Crystal; Space group; System; Theory; Smallest-magnitude principal value of the ¹³C hyperfine tensor [MHz]; Intermediate-magnitude principal value of the ¹³C hyperfine tensor [MHz]; Largest-magnitude principal value of the ¹³C hyperfine tensor [MHz]; Core polarisation term of the ¹³C isotropic HFCC [MHz]
3C-SiC; F-43m; Ag on Si's site, 3C polytype, charge -1, spin 1, about C3v symmetry, nucleus: C with 4 Si at 1.87 to 1.89 Å, 2.91 Å from the atom with the most spin, mean of 3 alike; HSE06; 2.32; 2.36; 6.03; -1.19
cubic diamond (carbon); -; substitutional N dopant adjacent to a substitutional Si dopant, charge 0, spin 1/2, about Cs symmetry, nucleus: C with 4 C at 1.53 to 1.55 Å, 2.34 Å from the atom with the most spin, mean of 2 alike; HSE06; 35.3; 35.6; 45.5; -2.45
sinoite (disilicon dinitride oxide); -; substitutional C impurity at the N site adjacent to a N antisite on the O site, charge +1, spin 1/2, about C1 symmetry, nucleus: C with 1 N at 1.48 Å and 3 Si at 1.83 to 2.02 Å, part of the defect, 1.48 Å from the atom with the most spin; HSE06; -20.8; -23.2; 62.5; -30.4